Calculated properties

With r2SCAN, we obtain for Mg$_2$Cd$_2$Se$_2$TeS (P1) a hole effective mass (harmonic mean over directions) of 0.442 m_e, an ω$_{max}$(Γ) of the simulation cell of 321.9 1/cm and a mixing energy relative to MgCdSeTe and MgCdSeS in the Cc structure of 11.67 meV atom⁻¹.